Calculated properties

At the DFT (r2SCAN) level, Co4Ir2Fe [Amm2] shows a calculated band gap Eg of 0.0 eV.
According to r2SCAN0, C substituting for N (site 4 of 4) in Y6ScInN8 [P2/m] (6.25% C) (remark: doubtful: a hybrid seldom loses a moment, so this one has probably kept a false state from its start) has a calculated largest gap near EF of 1.131 eV, a calculated HOMO-LUMO gap of 0.000 eV, a M_tot per cell of 0.001 μ_B and a maximum site-projected spin moment of 0.001 μ_B.
According to PET-OMAD-S (machine-learned potential), Al2CuAu4Mg [R-3m] has a V/N of 16 Å³/atom.
According to DFT (r2SCAN), Ga2PdSc3(101) [P4/mmm] (film thickness 6.3 Å) has an E_vac − EF of 3.9 eV.
At the hybrid DFT (HSE06) level, Br substituting for O (6-fold site) in T′-La2CuO4 [I4/mmm] (1 in 20) shows a DOS near EF (about ±0.4 eV) of 0.052 states/eV per atom.
According to DFT (r2SCAN), TaTi2Ge2 [P4/mbm] has a cell parameter a of 6.800 Å, a cell length c of 3.463 Å, a crystal density of 8.751 g/cm3, a mean NN distance of 2.572 Å and a mean interatomic distance between titanium and its 6 nearest neighbouring atoms of 2.657 Å.
According to DFT (PBEsol), a neutral Cs vacancy in cubic CsCdCl3 [Pm-3m] (35-atom cell, from the pure elements) has a ΔEf of 5.5 eV.
At the hybrid DFT (HSE06) level, a neutral Sb vacancy (8-fold site) in BaCaZnSb2 [Cmc21] (30-atom cell, from the pure elements) (remark: doubtful: it includes the strain energy of another functional's geometry) shows a ΔEf of 3.2 eV.
At the HISS+SOC level, SnGeTe2(100) [Fdd2] (film thickness 10.8 Å) shows an E_vac − E_CBM of 4.4 eV.
According to DFT (PBEsol), SrBa2NSb [P4/mmm] has an incompressibility of 44 GPa.
At the DFT (r2SCAN) level, Rh5Ti(100) [Cmmm] (film thickness 5.7 Å) shows a calculated band gap Eg of 0.0 eV.
According to DFT (r2SCAN), the (001) surface of PbBrI [Pnma] (10.6 Å film) has an E_vac − E_VBM of 6.7 eV.
At the hybrid DFT (HSE06) level, a (100) film of Ca2Au2Al (about 15 Å thick (on the ordered crystal's own axes), with Ag for the outermost Au) shows an E_vac − EF of 2.8 eV.
According to DFT (PBEsol), the (010) surface of In4Bi [C2/m] (4.7 Å film) has a calculated band gap Eg of 0.0 eV.
According to HSEsol, PtRh4Ti5 [P4/mmm] has a calculated band gap Eg of 0.0 eV.
At the DFT (PBEsol) level, Al2MnTi(110) [P4/mmm] (film thickness 7.8 Å) (remark: doubtful) shows a DOS near EF (about ±0.2 eV) of 0.831 states/eV per atom, a spin polarization around the Fermi energy of -5.06 % and a maximum site-projected spin moment of 2.805 μ_B.
At the DFT (r2SCAN) level, neutral Vac_O (2-fold site) in HfMnAs2O8 [I-4m2] (36-atom simulation cell) (remark: not the ground state) shows a maximum host-atom displacement Δr_max of 0.285 Å.
According to hybrid DFT (HSE06), Sn_Ga (next to 3 N) in AlGaNAs [Cm] (1 of 9 replaced) has a ΔE_sub of 1.6 eV.
According to DFT (PBEsol), Sc8AsP3Sb4 [I4/mmm] has a DOS near EF (about ±0.4 eV) of 0.170 states/eV per atom, a GH of 47.08 GPa, a VRH Young's modulus of 118.9 GPa, a Γ-point frequency of the computational cell's topmost phonon branch of 299.2 1/cm, a formation energy referenced to the P4/mmm phases of Sc2AsSb and Sc2PSb of -0.608 meV per atom and a Poisson's ratio (Voigt–Reuss–Hill average) of 0.263.
At the r2SCAN+D3(BJ) level, P substituting for S in LuSBr [Pmmn] (1 in 8) (remark: doubtful) shows a maximum site-projected spin moment of 0.539 μ_B.
According to PET-OMAD-S+D3(BJ) (machine-learned potential), a sheet of CdI2-type HfS2 (1L) has an enthalpy of formation of -1.6 eV atom⁻¹.
At the HISS level, CaCsBr3(100) [Cmcm] (film thickness 8.6 Å) shows a calculated band gap Eg of 4.9 eV.
At the r2SCAN+D3(BJ)-ATM level, Nb2Te [P4/nmm] shows an enthalpy of formation of -0.3 eV atom⁻¹.
According to DFT (r2SCAN), S_Te in InTe-II (1 of 16 replaced) (remark: doubtful) has a ΔE_sub of 0.0 eV.
According to PET-OMat-S (machine-learned potential), Pb2MgSSe2(010) [Imm2] (film thickness 11.8 Å) has a surface energy of 0.1 J/m^2.
At the DFT (r2SCAN) level, Sn2Ga3AgCa3(10-10) [P-62m] (film thickness 12.5 Å) shows an E_vac − EF of 3.2 eV.
According to DFT (PBEsol), neutral Vac_Zr (17-fold site) in Zr5Sb3S [P-31m] (54 atoms per supercell, pure elements as reference) has a ΔEf of 1.7 eV.
At the optB88-vdW level, Zn_Nb (site 1 of 3) in 4Ha-NbSe2 (6.25% Zn doping) (remark: doubtful: the cells may differ in a second way, such as a distortion that only some of them made, so their differences needn't come from the stated change) shows a DOS near EF (about ±0.4 eV) of 0.685 states/eV per atom.
At the r2SCAN+rVV10 level, gamma-Ti3O5 [C2/c] shows a DOS near EF (about ±0.4 eV) of 0.671 states/eV per atom.
According to DFT (r2SCAN), neutral Vac_Ti in Ta2Ti3Ge3 [P6_3/mcm] (32-atom simulation cell) has a DOS near EF (about ±0.4 eV) of 0.567 states/eV per atom.
According to rVV10, a sheet of In2BiSb3Te9 [Cm] (1L) has an enthalpy of formation of -0.1 eV atom⁻¹.
At the DFT (LDA) level, neutral Va_Se (site 3 of 3) in a sheet of V2Se3 (30-atom simulation cell) shows an E_vac − EF of 5.1 eV.